Computed values

With harmonic transition-state theory on optB88-vdW//rev-vdW-DF2, we obtain for the reaction HCHO* → CH2* + O* on Ru(0001) precovered with 1.9 chd per nm² (1.59 nm² cell, chd: 1,3-cyclohexadiene) (remark: the same calculation in rev-vdW-DF2 missed its lab check on clean surfaces' barriers; any barrier to entering the layer is left out) a log10 of the reactive uptake coefficient at 300 °C, excluding site blocking by the layer of -0.1.
Calculations on *MoO₂Cl₂ → *MoOCl₂ + *O on Mo(110) predosed with aluminum to 14.3 atoms nm⁻² (1.12 nm² cell) with harmonic transition-state theory on RPBE//rev-vdW-DF2 (remark: may be too fast, as any rise to the separated fragments isn't counted) yield a log10 of the reaction probability per gas-surface collision at 300 °C of 0.0.
With harmonic transition-state theory on optB88-vdW//rev-vdW-DF2, we obtain for AlH₃(N(CH₃)₃)(a) → AlH₃(a) + N(CH₃)₃(a) over Ir (111) at a Cl precoverage of 6.8 per nm² (1.03 nm² cell) (remark: the same calculation in rev-vdW-DF2 missed its lab check on clean surfaces' barriers; only an estimate, as no saddle converged; may be too fast, as any rise to the separated fragments isn't counted) a log10 of the reactive uptake coefficient at 300 °C, excluding site blocking by the layer of 0.0.